DFT (r2SCAN) predicts that the V_N + 2H defect close to the interface of Si3N4 on the polar faces of GaN (1.5 Å from the Ga-face GaN (0001) interface (interface 1) into the amorphous Si3N4) (remark: one site in one model; one charge is only metastable; its rebonding leaves an atom further out short of a bond; the same calculation in HSE06 missed its lab check) has a transition level above valence band of GaN (+1/0) of 2.66 eV.

TASK predicts that N on O's site near the interface of SiO2 on the polar faces of GaN (6.0 Å into the amorphous SiO2 from interface 2, the N face, (000-1), of GaN against SiO2, at a site bonded to 2 Si) (remark: one site in one model; a metastable level in HSE06; the same calculation in HSE06 missed its lab check) has a transition level above valence band of GaN (+1/0) of 0.16 eV.

HISS gives near-interface O vacancy in Al2SiO5/GaN(0001) (2.5 Å into amorphous Al2SiO5 from interface 2 (N face, (000-1), of GaN against Al2SiO5), site bonded to 1 Al + 1 Si) (remark: one site in one model; a nearby site is lower; a lower state of another sort isn't counted; not converged with the cell's size; a lower structure may be missing; the same calculation in HSE06 missed its lab check) a transition level above valence band of GaN (+2/0) of 2.61 eV.

hybrid DFT (HSE06) predicts that Si on Ga's site with added H near the interface of Al2O3 on GaN(0001) (in the GaN, 0.9 Å away from interface 1 with Al2O3, gallium face (0001)) (remark: one site in one model; the passivant doesn't stay bonded at the defect; this method missed its lab check) has a transition level above valence band of GaN (+2/0) of 2.66 eV.